Calculations on a (11-20)-oriented surface of ordered CdS<sub>0.6</sub>Se<sub>0.4</sub> (space group R3m, rhombohedral) (4.3 Å thick film) with DFT-PBE yield a computed band gap of 2.02 eV. Calculations on Mg substituting for Ag in Ag2ZnSnO4 (space group P-3m1) (25% Mg) with PW91 (remark: doubtful: the average over energy may be far from the value at the Fermi level itself, and can even change the other way) yield an electronic DOS in a window of about ±0.4 eV centered on the Fermi energy of 0.473 states/eV per atom.